formula; space group; system; functional; result
HfTaSeTeS2; Pm, No. 6; -; r²SCAN+rVV10; "D(E) averaged from about 0.4 eV below to about 0.4 eV above EF 0.401 states/eV per atom; enthalpy of mixing ΔH_mix from the Pm end members HfTaSeTe3 and HfTaSeS3 22.59 meV atom⁻¹"
BaPt2Cd4; P4_2/mnm, No. 136; In dopant on a Cd site, 1 in 16; PBEsol; D(E) averaged from about 0.4 eV below to about 0.4 eV above EF 0.349 states/eV per atom
CaIrGa3; I4mm, No. 107; neutral Ga vacancy defect (5-fold site), 25-atom cell; OFR2; D(E) averaged from about 0.4 eV below to about 0.4 eV above EF 0.469 states/eV per atom
LaYRu4; F-43m, No. 216; Mn dopant on a Ru site, 1 in 16; HSE12s; "D(E) averaged from about 0.4 eV below to about 0.4 eV above EF 0.546 states/eV per atom; spin polarisation in the vicinity of the Fermi level -15.29 %; maximum site-projected spin moment 4.252 Bohr magnetons"
YSc2Rh3; P4/mmm, No. 123; neutral Rh vacancy defect (13-fold site), 24-atom cell; r2SCAN; D(E) averaged from about 0.4 eV below to about 0.4 eV above EF 0.483 states/eV per atom
Ta3Si2; P4/mbm, No. 127; As dopant on a Si site, 1 in 12; r2SCAN; D(E) averaged from about 0.4 eV below to about 0.4 eV above EF 0.506 states/eV per atom
W5MoIr5Cu; Pm, No. 6; vanadium dopant on a W site (site 5 of 5), 1 in 10; LDA; D(E) averaged from about 0.4 eV below to about 0.4 eV above EF 0.638 states/eV per atom
HfCu4Zn; F-43m, No. 216; neutral antisite Hf on the Cu sublattice, 24-atom cell; PBEsol; D(E) averaged from about 0.4 eV below to about 0.4 eV above EF 0.437 states/eV per atom
ordered In0.25Ga0.75; P4mm, No. 99; Ge dopant on an In site, 1 in 8; HSE06; D(E) averaged from about 0.4 eV below to about 0.4 eV above EF 0.358 states/eV per atom
Sr2Ir3Rh; R-3m, No. 166; neutral Ir vacancy defect, 24-atom cell; HSE06; D(E) averaged from about 0.4 eV below to about 0.4 eV above EF 0.566 states/eV per atom
Ru6IrAg; P4/mmm, No. 123; -; HISS; D(E) averaged from about 0.4 eV below to about 0.4 eV above EF 0.813 states/eV per atom
Zr2Ti4TaMoGe4; I4mm, No. 107; -; optB88-vdW; D(E) averaged from about 0.4 eV below to about 0.4 eV above EF 0.750 states/eV per atom
Sc4Pt3Ga; R-3m, No. 166; neutral Pt vacancy defect (8-fold site), 32-atom cell; PBEsol; D(E) averaged from about 0.4 eV below to about 0.4 eV above EF 0.659 states/eV per atom
NbMo5PtAg; Pmm2, No. 25; neutral antisite Mo on the Nb sublattice, 32-atom cell; SOGGA11; D(E) averaged from about 0.4 eV below to about 0.4 eV above EF 0.995 states/eV per atom
La3W2N6; I4/mmm; -; r²SCAN+SOC; D(E) averaged from about 0.4 eV below to about 0.4 eV above EF 0.342 states/eV per atom
Ti8AlSb2; C2/m, No. 12; -; r2SCAN; D(E) averaged from about 0.4 eV below to about 0.4 eV above EF 0.989 states/eV per atom